DFT results

crystal, symmetry, case, theory, remark, result
RhAu7, Fm-3m, "Ag substituting for Au (next to 12 Au), 1 in 28", PET-MAD-S 1.6 (machine-learned potential), -, substitution energy -0.17 eV
tetragonal BiGaIn6, "P4/mmm, no. 123", "neutral interstitial Ga (Ga_i), 32-atom cell, from the pure elements", HSE06 hybrid DFT, doubtful: it includes the strain energy of another functional's geometry, formation energy 0.61 eV